Simulation summary

Ba2 Bi2 Cd1 in Cmc2₁ | DFT-LDA (remark: doubtful: it includes the strain energy of another functional's geometry) | formation energy: -0.8 eV atom⁻¹
S1 Sb2 Sr4 in I4/mmm | r2SCAN+SOC | formation energy: -1.5 eV atom⁻¹
Au2 Mn1 in I4/mmm | OFR2 | formation energy: -0.2 eV atom⁻¹
Cs6 Cu4 K1 P4 Rb1 in Cm | PET-OMAD-S (machine-learned potential) | formation energy: -0.3 eV atom⁻¹
Cu1 F6 Sn1 in I4/m | r²SCAN (remark: doubtful: it includes the strain energy of another functional's geometry) | formation energy: -2.4 eV atom⁻¹
Co6 Ni1 Ru1 in Pmm2 | r²SCAN (remark: doubtful: it includes the strain energy of another functional's geometry) | formation energy: 0.1 eV atom⁻¹
Lu1 Te1 in P-6m2 | MACE-MPA-0 (machine-learned potential) | formation energy: -1.2 eV atom⁻¹
AgCu7 in Fm-3m | revTPSS (remark: doubtful: it includes the strain energy of another functional's geometry) | formation energy: 0.1 eV atom⁻¹
Cd1 Cs2 O4 Pb1 in P-1 | r²SCAN | formation energy: -1.3 eV atom⁻¹
Ba2Zn7Al in P-4m2 | r²SCAN | formation energy: -0.2 eV atom⁻¹
Nb2 Pd1 in Fmmm | RPA@r2SCAN | formation energy: -0.2 eV atom⁻¹
C1 Ga1 Ta1 Zr1 in P-3m1, P-3m1-ordered, unlike-pair fraction 17% | r²SCAN | formation energy: -0.7 eV atom⁻¹
In2 Si5 in R-3m | MS-PBEl (remark: doubtful: it includes the strain energy of another functional's geometry) | formation energy: 0.5 eV atom⁻¹
Hf1 O4 Zr1 in I4₁/amd | r²SCAN | formation energy: -3.8 eV atom⁻¹
Cu3 O4 Sn1 in Pc | r²SCAN (remark: doubtful: it includes the strain energy of another functional's geometry) | formation energy: -0.8 eV atom⁻¹
Co2 Si3 Zr1 in I4/mmm | SevenNet-l3i5 (machine-learned potential) | formation energy: -0.7 eV atom⁻¹
C1 Ge8 Si7 in R3m | GGA-PBEsol | formation energy: 0.2 eV atom⁻¹
In4 Mn8 Ta3 Ti1 in Pm-3m | GGA-PBEsol | formation energy: 0.0 eV atom⁻¹
Bi3 Cu1 Na2 S8 Zr1 in C2/m | GGA-PBEsol | formation energy: -0.8 eV atom⁻¹
As1 Au4 Bi2 P1 Sr4 in P3m1 | optB88-vdW (remark: doubtful: it includes the strain energy of another functional's geometry) | formation energy: -0.8 eV atom⁻¹
Au1 Fe2 Y3 in P4/mmm | r²SCAN (remark: doubtful: it includes the strain energy of another functional's geometry) | formation energy: -0.2 eV atom⁻¹
Ag2 Ga1 In1 La4 in R-3m | AM05 (remark: doubtful: it includes the strain energy of another functional's geometry) | formation energy: -0.3 eV atom⁻¹
In3 Ru7 in C2/m | PET-OMAD-S (machine-learned potential) | formation energy: 0.3 eV atom⁻¹
Au1 In1 Pd4 in Cmmm | rVV10 (remark: doubtful: it includes the strain energy of another functional's geometry) | formation energy: -0.3 eV atom⁻¹
B2 VRu in Pm-3m | TM (remark: doubtful: it includes the strain energy of another functional's geometry) | formation energy: -0.2 eV atom⁻¹
Ti2HfVN4 in R3m | RPA@r2SCAN (remark: doubtful: it includes the strain energy of another functional's geometry) | formation energy: -1.6 eV atom⁻¹
Ga3AlN3P in Ima2 | AM05 (remark: doubtful: it includes the strain energy of another functional's geometry) | formation energy: -0.5 eV atom⁻¹
Nb1 P1 V2 in Cmcm | PET-OMat-S (machine-learned potential) | formation energy: -0.7 eV atom⁻¹
Cu2 I4 Mg1 in Cmmm | HSE | formation energy: -0.7 eV atom⁻¹
Cs5AuAsP in R-3m, R-3m order with 100% unlike pairs | GGA-PBEsol | formation energy: -0.4 eV atom⁻¹
Au2 Ga1 Se3 in Cc | HSE (remark: doubtful: it includes the strain energy of another functional's geometry) | formation energy: -0.2 eV atom⁻¹
Rh2Al2Si in P-3m1 | HSE | formation energy: -1.0 eV atom⁻¹